DFT results

Calculations on an In atom (with a share of the trapped electrons; neighbours O at 2.12, 2.13, 2.21 and 2.27 Å; nearest metal In at 2.83 Å; 1.78 Å from the defect) at an O vacancy holding one H (charge -1; as H on metal; the missing O was bonded to 3 In and 1 Ga; nearest metals In at 1.6 Å, In at 1.8 Å, In at 2.2 Å, Zn at 3.5 Å and Ga at 3.6 Å) in amorphous InGaZnO4 with DFT-r2SCAN (remark: such values missed their lab check, which had only other elements; a learned potential made the glass; metals trap two of the electrons, and in HSE06 such forms are almost never as stable as charge +1) yield a ¹¹⁵In quadrupolar coupling constant C_Q of -133 MHz and an electric-field-gradient (EFG) asymmetry η of 0.71.